Computed values

[TM] TaVPt6 (Cmmm): volume = 15.0 Å³ per atom
[GGA-PBEsol] Li2CoSnO4 (P2/m): volume = 9.8 Å³ per atom